Simulation summary

crystal	symmetry	case	method	remark	result	measured
Fe2AlSi	Fm-3m, no. 225	-	DFT (r2SCAN)	-	density 6.48 g cm⁻³; decomposition energy (negative if stable) 33 meV/atom; atomization energy per atom 4.64 eV atom⁻¹; density of states at the Fermi level 0.63 per eV per atom	-
ThZr2I6	P63/mcm, no. 193	-	r2SCAN+rVV10	the crystal is unstable	iodine loss energy referenced to the elemental solid 1.41 eV per I atom	-
LiInP2Se6	P-31c, no. 163	-	r2SCAN+rVV10	-	net magnetization 0.00 μ_B/atom	-
P2S18	P-1, no. 2	-	r2SCAN+D4	-	density 2.00 g cm⁻³; decomposition energy (negative if stable) 43 meV/atom	-
RbCa(OH)3	P1, no. 1	-	hybrid DFT (HSE06)	-	computed E_g 5.79 eV	-
La(OH)3·H2O	P21	-	r2SCAN+D4	-	average volume per atom 8.9 Å3/atom	-
LiMnCl3	P1, no. 1	-	DFT (r2SCAN)	-	formation enthalpy -1.79 eV atom⁻¹	-
Lu3Bi2Zr3O8	P4/mmm, no. 123	-	DFT (r2SCAN)	-	density 9.03 g cm⁻³; decomposition energy (negative if stable) 45 meV/atom; atomization energy per atom 6.67 eV atom⁻¹; density of states at the Fermi level 0.17 per eV per atom	-
LiGdAu2P2	P-3m1, no. 164	-	DFT (r2SCAN)	the magnetic order is undecided	largest site-resolved magnetic moment 7.02 μB; magnetic polarization J 0.74 T; absolute DOS spin polarization at E_F 21 %; ferromagnetic stabilization energy relative to the lowest competing magnetic order 2 meV per magnetic atom	-
Th2HfO6	P-3m1	-	DFT (r2SCAN)	-	computed lowest direct bandgap 4.20 eV	-
TlAgSr2O4	Cmmm, no. 65	-	DFT (r2SCAN)	-	relative contribution of oxygen p orbitals to the density of states at the Fermi energy 64 %	-
NiTcF6	Pn-3, no. 201	element: Tc	r2SCAN+U	-	principal EFG component V_zz at Tc -0.16 10²¹ V/m²; Tc quadrupolar asymmetry parameter η_Q 0.00; quadrupole coupling of ⁹⁹Tc 0.51 MHz; frequency of ⁹⁹Tc's highest NQR line 0.08 MHz	-
alphaII-VO(PO4)	-	-	r2SCAN+rVV10	-	density 3.41 g cm⁻³; decomposition energy (negative if stable) 21 meV/atom; atomization energy per atom 5.70 eV atom⁻¹	-
CoFe2TcO6	R3, no. 146	-	r2SCAN+U	-	net magnetization 0.40 μ_B/atom	-
Tl2PtF6	Fm-3m, no. 225	-	hybrid DFT (HSE06)	-	computed lowest direct bandgap 4.08 eV	-
Li4MgP2	R3m, no. 160	-	LAK	-	average volume per atom 15.1 Å3/atom	-
Ag3Cl2F4	C2/m	-	DFT (r2SCAN)	-	formation enthalpy -1.01 eV atom⁻¹	-
RbNaSiF6	F-43m	-	DFT (r2SCAN)	-	average volume per atom 14.6 Å3/atom	-
Cs2MgMnF6	P-6m2	-	hybrid DFT (HSE06)	-	spin-alignment-induced bandgap narrowing in HSE06 0.25 eV; HSE06 electronic gap with all magnetic moments aligned parallel 5.89 eV	-
RbNaFe2O4	P21, no. 4	-	DFT (r2SCAN)	-	largest site-resolved magnetic moment 3.50 μB; magnetic polarization J 0.00 T; ferromagnetic stabilization energy relative to the lowest competing magnetic order -451 meV per magnetic atom	-
CeCoAl	C2/m, no. 12	-	DFT (r2SCAN)	-	net magnetization 0.00 μ_B/atom	-
LiSbS2	C2/m	-	hybrid DFT (HSE06)	-	computed lowest direct bandgap 2.31 eV	-
BrF2	P1	-	r2SCAN+rVV10	-	net magnetization 0.00 μ_B/atom	-
TiIrAl	Pnma, no. 62	-	DFT (PBE)	-	average volume per atom 15.8 Å3/atom	-
CaCoMnO5	P-1, no. 2	-	PBE+U	-	average volume per atom 11.8 Å3/atom	-
HfTiCr2Ge2	P-62m, no. 189	-	DFT (r2SCAN)	-	computed E_g 0.00 eV	-
PtBr2	C2/m, no. 12	-	r2SCAN+D4	-	density 7.13 g cm⁻³; decomposition energy (negative if stable) 54 meV/atom	PtBr2 (phase not stated): density = 6.65 g/cm³ (298 K)
Cs3CoFe3O8	P1	-	r2SCAN+U	-	formation enthalpy -1.62 eV atom⁻¹	-
Na2Pt6Tl5	P6/mmm, no. 191	-	DFT (r2SCAN)	-	formation enthalpy -0.23 eV atom⁻¹	-
CoF4	C2/c, no. 15	-	r2SCAN+U	-	formation enthalpy -1.67 eV atom⁻¹	-
Pb2AlSbO6	R3	-	r2SCAN+rVV10	-	average volume per atom 15.5 Å3/atom	-
Rb8Mn4F19	Pm-3m, no. 221	-	a learned potential, harmonic, on a structure that the potential relaxed and DFT didn't	-	minimum optical mode frequency at Γ from a machine-learning force field (MLFF, imaginary modes negative) -60 cm-1; ω_max(Γ) (MLIP, no LO-TO splitting) 585 cm-1; lowest phonon frequency at cell-doubling wavevectors from a machine-learning potential (negative if imaginary) -63 cm-1; wavenumber of the largest imaginary mode from a machine-learned force field (written as negative, 0 if absent) -63 cm-1; upper limit of the phonon spectrum predicted by an ML potential 616 cm-1	-